Simulation summary

r2SCAN meta-GGA predicts that substitutional Ti on the Mo site next to substitutional O on the S site in molybdenite (moly disulfide) (P63/mmc) (2H polytype, at the measured lattice, charge -2, atom: Mo with 1 O at 2.06 Å and 5 S at 2.39 to 2.41 Å, 2.1 Å from the defect) has a net Bader charge on Mo in the ground state of 1.37 e and a defect-induced change in the Bader charge on molybdenum of 0.11 e.
r2SCAN on r2SCAN+rVV10 geometries predicts that a Mo atom (in Cl2MoO2; bonded to 2 O and 2 Cl, and to Ge of the surface) of reacted MoO2Cl2 (inserted into a surface Ge-Ge bond) on Ge(100)-(2×1):H with H–Ge–Ge–H dimers (adsorbed at an areal density of 0.78/nm²) (remark: other products may be lower; less sure, as electrons probably drifted into a level that the hole pulls down) has a final-state partial charge on Mo from Bader analysis, including the charge of the core hole of 1.76 e and a Bader electron gain ΔN of the adsorbate in response to core ionization (overestimates the transferred charge) of 0.79.
r2SCAN+rVV10 gives Mo single atom + V_Te(top) in free-standing 1H-MoTe2 monolayer (adatom site after deposition from below) a Bader partial charge of molybdenum of 0.37 e, a Hirshfeld spin moment of Mo of 0.00 Bohr magnetons, a M_tot of 0.0 Bohr magnetons, a closest Mo-Mo contact of 2.42 angstrom and a shortest Mo–Te distance d_min of 2.76 angstrom.
r2SCAN on r2SCAN+rVV10 geometries predicts that a surface Mo atom (bonded to 10 Mo, and to N of the adsorbate; 0.1 Å above the adsorbate-free surface's top heavy atom) beside intact adsorbed SiH3(NMe2) on adsorbate-free Mo(110) (adsorbed at an areal density of 0.89/nm²) (remark: at best metastable, as a reacted form is lower) has a net Bader charge of the molybdenum atom in the ground state of 0.28 e and a final-state partial charge on Mo from Bader analysis, including the charge of the core hole of -0.19 e.
r2SCAN on r2SCAN+rVV10 geometries gives a Mo atom (bonded to 4 N) of intact adsorbed Mo(NtBu)2(NMe2)2 on adsorbate-free Cu(111) (adsorbed at an areal density of 0.67/nm²) a net Bader charge of the molybdenum atom in the ground state of 2.06 e, a final-state partial charge on Mo from Bader analysis, including the charge of the core hole of 1.60 e and a Bader electron gain ΔN of the adsorbate in response to core ionization (overestimates the transferred charge) of 1.02.
r2SCAN meta-GGA gives Mo hopping between interstitial positions in zirconium(IV) carbide (ZrC) (Fm-3m) a QTAIM charge of Mo in the ground-state configuration of 0.98 e, a magnetic moment of Mo in the lowest-energy state of 0 Bohr magnetons, a ΔV_rel (ground state) of 27.0 Å^3, a minimum Mo-C distance in the ground state of 1.98 angstrom and a minimum Mo-Zr distance in the ground state of 2.49 angstrom.
r2SCAN meta-GGA gives Mo hopping between interstitial positions in tantalum(III) nitride (TaN) (P-62m) a QTAIM (Bader) net atomic charge of Mo at the saddle point of 0.63 e, a transition-state molybdenum magnetic moment of 0 Bohr magnetons, a defect relaxation volume in the saddle-point configuration of 21.9 Å^3, a nearest molybdenum-nitrogen distance at the transition state of 2.08 angstrom and a nearest molybdenum-tantalum distance at the transition state of 2.26 angstrom.
r2SCAN meta-GGA gives an extra Mo atom in amorphous GeSe (charge +1, mean over cells' lowest sites) (remark: a learned potential made the glass) a Bader partial charge of molybdenum of 0.90 e and a M_tot of 1 Bohr magnetons.
r2SCAN meta-GGA gives a Mo atom (bonded to 1 O at 2.38 Å, 1 B at 2.44 Å and 9 Mo at 2.61 to 3.19 Å; bonded to the added B; in the electrode's outer plane) at interstitial B (1.7 Å into the amorphous SiO2 from the electrode's outer plane) in a stack of Mo(110)/amorphous SiO2/Mo(110) with an excess of 1.8 O atoms nm⁻² (remark: one small model of the interface; the stack has a lower, rebuilt form; includes a wider rearrangement of the stack) a ground-state net Bader charge on the molybdenum atom of 0.24 e.
r2SCAN meta-GGA gives substitutional Mo on the Ti site in titanium monosilicide (TiSi) (Pnma) a partial charge on molybdenum from Bader analysis of 0.27 e, a μ(Mo) of 0 Bohr magnetons, a defect relaxation volume of -2.3 Å^3, a closest Mo-Si contact of 2.54 angstrom and a closest Mo-Ti contact of 3.19 angstrom.
r2SCAN on r2SCAN+rVV10 geometries gives a Mo atom (in ClMoO2; bonded to 2 O and Cl, and to C of the surface) of the adsorbed product of the step C-H* + MoO2Cl2 → C-MoO2Cl* + HCl on hydrogen-terminated diamond(111) with one H per top C atom (adsorbed at an areal density of 1.14/nm²) (remark: the product may have lower forms; less sure, as electrons probably drifted into a level that the hole pulls down) a final-state partial charge on Mo from Bader analysis, including the charge of the core hole of 1.94 e and a Bader electron gain ΔN of the adsorbate in response to core ionization (overestimates the transferred charge) of 0.69.
r2SCAN on r2SCAN+rVV10 geometries predicts that a Mo atom (bonded to 2 O and 2 Cl, and to S of the surface) of intact adsorbed MoO2Cl2 on bare zinc-blende ZnS(110) (coverage 0.82 per nm²) has a net Bader charge of the molybdenum atom in the ground state of 2.43 e.
r2SCAN meta-GGA gives interstitially incorporated Mo in amorphous Si4O5N2 (net charge 0, mean of the cells) (remark: a learned potential made the glass) an atoms-in-molecules charge of Mo at the migration TS of 1.06 e and an E_strain(TS) of the amorphous host, migration of 4.22 eV.